First-principles data

crystal  system  functional  remark  result
α-cristobalite SiO2(101) with 4.9 single silanols per nm²  reaction O-H* + SiMe3(OMe) + H2O → O-SiMe3* + MeOH + H2O (first ligand exchange), 1.63 nm² cell  HSE06-D3(BJ)//r2SCAN+rVV10  not checked against measurements  E_ads of both co-adsorbed molecules before reaction (negative if bound) -1.60 eV; energy of the separated products relative to the separated reactants -0.50 eV; reaction energy for the lowest-energy site found, between separated reactants and separated products -0.59 eV; reaction energy ΔE, separated reactants → adsorbed products (before desorption) -1.59 eV; total desorption energy of the two gaseous products 1.09 eV
(111) surface of silicon with every outermost atom terminated by a single hydrogen atom  etch step (*Si)3Si(OH) + H2O(g) + H2O(g) → (*Si)2Si(OH)2 + *SiH + H2O(g) (H2O breaking the Si-Si back bond, with a second H2O as the proton's relay), cell area 1.15 nm²  RPBE//r2SCAN+rVV10  not checked against measurements  ΔE_ads of the co-adsorbed reactant pair (negative if favorable) -0.36 eV; ΔE_rxn with reactants and products at infinite separation 0.54 eV; net energy change from separated reactants to separated products at the best site located 0.46 eV; energy of the adsorbed products relative to the separated reactants 0.49 eV; desorption energy of the gas-phase product 0.05 eV
amorphous Si3N4 slab bearing 4.3 NH2 and 4.3 NH per square nanometer of surface  etch step (*N)SiF3 + HF(g) + H2O(g) → *NH + H2O(g) + SiF4(g) (HF breaking the last Si-N back bond, with H2O as the proton's relay; once the site has reacted with 2 HF; the site also has a dative bond to *NH2), initial d(Si–F) = 1.61, 1.61 and 1.63 Å, d(Si–N) = 1.72 and 2.15 Å at the reacting Si, 1.72 Å bond cleaved, 1.16 nm² supercell  HSE06-D3(BJ)//r2SCAN+rVV10  not checked against measurements; one patch of a glass that a learned potential made; one site of one small amorphous model; the surface is metastable, as it has a lower form  ΔE_ads of the co-adsorbed reactant pair (negative if favorable) -1.10 eV
aminated (001) surface of monoclinic HfO2, with 3.8 bridging NH2 and 3.8 bridging OH per nm²  etch step *Hf + *NH2 + HF(g) + H2O(g) → *Hf-F + H2O(g) + NH3(g) (HF turning NH2 into NH3, with H2O as the proton's relay), 1.06 nm² supercell  ωB97M-V//r2SCAN+rVV10  not checked against measurements; the surface is metastable, as it has a lower form  pre-reaction coadsorption energy of both molecules, negative when bound -1.08 eV; ΔE (separated reactants → separated products) -0.22 eV; minimum ΔE_rxn over the sites sampled (separated reactants → separated products) -1.06 eV; reaction energy before product desorption, relative to the separated reactants -2.07 eV
Ge(110), with one H on each top Ge atom  etch step (*Ge)(*GeH)2GeH + H2O(g) + NH3(g) → (*Ge)(*GeH)2Ge(OH) + H2(g) + NH3(g) (H2O replacing H, with NH3 as the proton's relay), 1.36 nm² cell  r2SCAN+rVV10  not checked against measurements  ΔE_ads of the co-adsorbed reactant pair (negative if favorable) -0.60 eV; ΔE_rxn with reactants and products at infinite separation -0.05 eV; energy of the adsorbed products relative to the separated reactants -0.35 eV; total desorption energy of the two gaseous products 0.30 eV
Si0.5Ge0.5(100)-(2×1), with one H on each dimer atom  etch step (*Ge)(*GeH)(*Si)SiH + H2O(g) + H2O(g) → (*Ge)(*GeH)(*Si)Si(OH) + H2(g) + H2O(g) (H2O replacing H, with a second H2O as the proton's relay), reactant-state bonds at one Si centre: r(Si–H) = 1.49 Å, r(Si–Si) = 2.36 Å, r(Si–Ge) = 2.40/2.45 Å, cell area = 1.22 nm²  r2SCAN+rVV10  not checked against measurements; one random arrangement of the alloy  pre-reaction coadsorption energy of both molecules, negative when bound -0.67 eV; ΔE (separated reactants → separated products) -0.62 eV; reaction energy before product desorption, relative to the separated reactants -1.10 eV; total desorption energy of both gaseous products 0.48 eV